{"formula": "gas-phase dissociative ionization e⁻ + Ag(dmae) → Ag⁺ + dmae + 2 e⁻", "case": "dmae: 2-dimethylaminoethoxo", "xc": "CCSD(T)//ωB97X-D3(BJ)", "remark": "not checked against measurements", "thermochemical threshold at 0 K [eV]": 9.91}
{"formula": "amorphous oxide of Ga and Zn in the atomic ratio 5:1", "case": "O atom (bonded to 3 Ga; 2.70 Å from the defect) at interstitial H (charge -1; as H on metal; nearest metals Zn at 1.7 Å, Ga at 1.7 Å, Zn at 2.5 Å, Ga at 2.9 Å and Ga at 3.1 Å)", "xc": "r2SCAN meta-GGA", "remark": "not checked against measurements; a learned potential made the glass; usually not the lowest form at this charge; without the cell's charged background, about 0.2 eV higher per unit of positive charge; with the core hole its sign may differ", "initial-state contribution to the O 1s binding energy shift from the average over O atoms in the defect-free film [eV]": -0.04, "initial-state O 1s core-level binding energy shift relative to the same atom in the defect-free structure [eV]": 0.29}
{"formula": "baddeleyite (zirconia)", "case": "Si–Si complex (Si_Zr–Si_Zr), charge -1, spin 1/2, about C1 symmetry, nucleus: Si with 6 O at 1.78 to 1.87 Å, part of the defect, 3.31 Å from the atom with the most spin", "xc": "PBEsol on HSE06 geometries", "remark": "this charge is never the stable one", "∫(ρ↑ − ρ↓) dV over the atom's Voronoi cell [electrons]": 0.014}
{"formula": "reaction Mo(CH2CHCH2)Cp(CO)2* → Mo(cyclo[CCHCHCHCH])(CH2CHCH2)(CO)2* + H* on Mo(110) precovered with 9.1 CO per nm²", "case": "1.75 nm² cell", "xc": "harmonic transition-state theory on rev-vdW-DF2", "remark": "this method missed its lab check on clean surfaces' barriers; the barrier may be far too high, as the path may not begin at the reactant's lowest pose; any barrier to entering the layer is left out; may be too fast, as any rise to the separated fragments isn't counted", "log10 γ (reaction probability per gas-phase collision with the surface, no blocking by the layer, 300 °C)": -0.6}
{"formula": "barium-doped Hf0.5Zr0.5O2, monoclinic P21/c polymorph, 3.12% cation-site substitution, 1.56% of O sites vacant as compensation", "case": "clamped to the polar phase's (001) plane at -3% biaxial strain, in its own lowest orientation, one quasi-random Zr16Hf15BaO63 cell", "xc": "DFT-LDA", "remark": "not checked against measurements", "relative energy with respect to the ferroelectric Pca2_1 film [meV per formula unit]": -17.0}
{"formula": "Si dangling bond (backed by two Si and one Ge) with B in place of the Si near the interface of SiO2 on Si0.5Ge0.5(001) strained to Si", "case": "0.8 Å into the Si0.5Ge0.5 from interface 2", "xc": "HSE06 hybrid DFT", "remark": "one site in one model; not checked against measurements", "passivation reaction energy (negative if exothermic) exchanging atoms with α-rhombohedral B and Si (Fermi level at mid-gap of Si0.5Ge0.5) [eV]": 0.74}
{"formula": "cleavage of SiH3CH3* into SiH2CH3* + H* on a Mo3Si(110) slab terminated by Si and pre-covered by 7.4 CH3 per nm²", "case": "1.35 nm² cell", "xc": "r2SCAN+rVV10//rev-vdW-DF2", "remark": "the same calculation in rev-vdW-DF2 missed its lab check on clean surfaces' barriers; the layer rearranges into a higher form than its reference, and a lower one may exist; the layer has a lower arrangement that the search missed", "ETS − EIS, with the adsorbed reactant as initial state [eV]": 0.29}
{"formula": "non-crystalline In–Ga–Zn oxide with [In]:[Ga]:[Zn] = 4:1:1", "case": "O atom (neighbours In at 2.12 Å (which has 6 O), In at 2.14 Å (5 O), In at 2.17 Å (6 O), In at 2.29 Å (6 O)), defect-free, quenched sample 5, 1 eV broadening, energy scale calibrated to ZnO's measured peak", "xc": "r2SCAN with half a core hole", "remark": "such values missed their lab check; a learned potential made the glass", "O K-edge absorption threshold (taken at a cross-section of 0.25 Mb) [eV]": 531.74, "centroid energy of the O K-edge absorption spectrum between 528 and 548 eV [eV]": 538.43, "location of the 1st of 3 maxima in the O K-edge absorption cross-section [eV]": 533.7, "hν at the 2nd of 3 O K-edge absorption maxima [eV]": 536.4, "E_peak (O K-edge absorption, peak 3 of 3) [eV]": 538.9}
{"formula": "Si(C2H5)(CH3)2-OSiH3 cluster (model of a silylated oxide or low-k film) undergoing Si-O bond scission by water in aqueous solution", "case": "3 further explicit waters, in pure water, direct path with no adduct", "xc": "r2SCAN-D4/SMD//B3LYP-D4", "remark": "this method missed its lab check; the change with temperature is unreliable", "log10(k_Eyring/s⁻¹) per bond at 80 °C in pure water": -7.9, "log10(k_Eyring/s⁻¹) per bond at 160 °C in pure water": -5.4}
{"formula": "tetragonal niobium trialuminide", "sg": "#139", "case": "Sn diffusion by exchange with a vacancy, on Al's site, paired with a vacancy of Al", "xc": "RPBE on r2SCAN geometries", "remark": "the same calculation in r2SCAN missed its lab check", "diffusion activation energy at constant vacancy concentration [eV]": 0.56}
{"formula": "reactant complex of the gas-phase abstraction Al(CH3CH(CH3)O)(CH3)2 + O → Al(CH3CH(CH2)O)(CH3)2 + OH", "case": "triplet", "xc": "PW6B95-D3(BJ)//ωB97X-D3(BJ)", "remark": "not checked against measurements", "H − H(separated reactants) at 298 K [kJ/mol]": -154.8}
{"formula": "Ga-P bond breaking by H3PO4(aq) in GaP modeled as a Ga(OH)2(H2O)-PH2 cluster", "case": "4 further explicit waters, etchant at 1 mol/L, a path on which the metal first binds the new group", "xc": "ωB97M-V/SMD//B3LYP-D4", "remark": "this method missed its lab check; the metal has fewer neighbors than in many solids, so may react far more easily than its film; the metal may hold too few waters; ωB97M-V's barriers on metals are below measured ones", "ΔG‡(25 °C, largest rise from reactants or any earlier minimum) [kJ/mol]": 66.0, "log10 of the pseudo-first-order Eyring rate constant per bond in s⁻¹ at 25 °C and 1 mol/L etchant": 1.2}
{"formula": "a perfect crystal of hcp Ru", "case": "pulled normal to (20-21) at 0 K with the lateral lattice held and no shear, in its smallest cell, which allows no slip, tension positive", "xc": "GGA-PBEsol", "normal stress at 0% strain [GPa]": 0.1, "normal stress at 3% strain [GPa]": 16.9, "normal stress at 6% strain [GPa]": 29.6, "normal stress at 9% strain [GPa]": 38.9, "normal stress at 12% strain [GPa]": 45.4, "normal stress at 15% strain [GPa]": 49.6}
{"formula": "OH-terminated α-cristobalite SiO2(101) with 4.9 single Si-OH groups per nm²", "case": "band of the O-C stretch of CH3 bonded to O (mixed with the Si-O stretch of O bonded to C and Si; 3 modes per cell) at the reacting site after the step O-H* + Si(nPr)(OMe)3 → O-Si(OMe)3* + C3H8, 1.6 nm² cell", "xc": "GGA-PBEsol", "remark": "the product may have lower forms", "mean internuclear distance r of the bonds taking part in the stretch [angstrom]": 1.433}
{"formula": "h-BN", "sg": "P63/mmc", "case": "B on N's site next to O on N's site, at the measured lattice, charge 0, spin 1/2, about C1 symmetry, nucleus: B with 1 N at 1.42 Å, 1 O at 1.53 Å and 1 B at 1.55 Å, 1.55 Å from the atom with the most spin", "xc": "r2SCAN on HSE06 geometries", "boron-11 quadrupole coupling constant (QCC) [MHz]": -4.64, "∫(ρ↑ − ρ↓) dV over the atom's Voronoi cell [electrons]": 0.150}
{"formula": "InP (F-43m) with Sn on 6.25% of the P sites (1.2×10²¹ cm⁻³)", "case": "periodic array of neutral dopants, at the undoped r2SCAN+rVV10 lattice, no spin-orbit coupling", "xc": "r2SCAN meta-GGA", "remark": "not checked against measurements; its carriers are neither clearly free nor bound; the valence band edge is ill-defined", "Sn p level centre in the valence band, measured from the valence-band maximum [eV]": -0.16, "bottom of the Sn p level in the valence band (above the valence band edge) [eV]": -0.35, "Sn p level top in the VB, measured from the VBM [eV]": 0.06, "Sn p level filling (valence band) [%]": 100, "share on Sn of the Sn p level in the valence band [%]": 28}
{"formula": "CF2 on the fluorinated rutile GeO2(110) surface carrying 5.6 terminal and 5.6 bridging F atoms per nm²", "case": "coverage 0.93 per nm², reacted: CF3 (with F from the surface, on Ge)", "xc": "ωB97M-V//r2SCAN+rVV10", "remark": "not checked against measurements; depends on the slab's thickness; other products may be lower", "adsorption energy of the reacted state relative to the gas-phase molecule (negative if exothermic) [eV]": -1.12}
{"formula": "amorphous In-Zn oxide (In:Zn = 2:1)", "case": "In atom (bonded to 5 O; 3.97 Å from the defect) at interstitial H (charge +1; as a hydroxyl; nearest metals In at 2.5 Å, In at 2.6 Å, Zn at 2.7 Å, In at 2.8 Å and Zn at 2.9 Å)", "xc": "r2SCAN meta-GGA", "remark": "such values missed their lab check, which had only other elements; a learned potential made the glass", "¹¹⁵In nuclear quadrupole coupling constant (C_Q) [MHz]": 158, "asymmetry ηQ of the quadrupole coupling tensor": 0.63}
{"formula": "SiO2 on (001) silicon", "case": "added Br atom (bonded to 1 Si at 2.20 Å; 2.7 Å into the amorphous SiO2 from the interface) at a Si dangling bond (backed by three O) with added Br (charge 0; 2.9 Å into the amorphous SiO2 from the interface) in a stack", "xc": "r2SCAN ΔSCF on HSE06 geometries", "remark": "atoms' shifts narrowly missed their lab check; one small model of the interface", "Si-VBM-referenced Br 3d5/2 binding energy Eb with single-line calibration to experiment [eV]": 70.07}
{"formula": "o-hafnium oxide", "sg": "#29", "case": "Ta–Y complex (Ta_Hf–Y_Hf), charge -1, spin 1/2, about C1 symmetry, nucleus: Hf with 7 O at 2.04 to 2.23 Å, 3.45 Å from the atom with the most spin", "xc": "r2SCAN on HSE06 geometries", "remark": "hardly checked against measurements for such a metal; the electron may be partly the host's own; the isotropic part lacks core polarization", "A_iso(¹⁷⁷Hf) [MHz]": 15.5, "¹⁷⁷Hf anisotropic hyperfine parameter b (A∥ = a + 2b) [MHz]": -0.36}
{"formula": "O-decorated V_N near the interface between Si3N4 and the polar GaN surfaces", "case": "1.4 Å into the GaN from interface 1, the Ga face, (0001), of GaN against Si3N4", "xc": "HSE06 hybrid DFT", "remark": "one site in one model; not checked against measurements", "passivation reaction energy Er (products minus reactants) using O2 molecules as the reference, with the Fermi level halfway between the GaN band edges [eV]": -5.07, "passivation reaction energy (negative if exothermic) from H2O, releasing H2 (Fermi level at mid-gap of GaN) [eV]": -2.46}
{"formula": "interstitial H in amorphous In-Ga-Zn oxide (In:Ga:Zn = 5:1:6)", "case": "162-atom sample no. 2, Fermi level at the conduction band minimum, against ½H2", "xc": "r2SCAN meta-GGA", "remark": "a learned potential made the glass; the activation energy is too high, to judge by measurements", "sum of the lowest formation energy and the long-range migration barrier, charge +1 [eV]": -0.38}
{"formula": "(100)-oriented NiO with a clean surface", "case": "reaction Ni(tfac)* + Htfac(g) → Ni(tfac)2* + H* (on O) (tfac = trifluoroacetylacetonate) at a top Ni atom (originally bonded to 5 O), 1.38 nm² cell", "xc": "rev-vdW-DF2//r2SCAN+rVV10", "remark": "not checked against measurements; crowded by its periodic images", "ΔE of ligand uptake [eV]": -1.40}
{"formula": "all-amorphous HfO2-on-SiO2 stack", "case": "Hf atom (bonded to 7 O at 2.04 to 2.29 Å; bonded to the added O; 3.1 Å into the amorphous HfO2 from the interface) at interstitial O (charge -2; 1.1 Å into the amorphous HfO2 from the interface) in a stack", "xc": "HSE06 hybrid DFT", "remark": "one small model of the interface", "ground-state Hf partial charge from intrinsic atomic orbitals [e]": 1.59}